DFT results

chalcopyrite MgSnP2 / derived from G₀W₀@r2SCAN (with r2SCAN's spin-orbit coupling added) / theoretical mismatch between 1.7 eV and the gap by G0W0 with spin-orbit coupling: 0.68 eV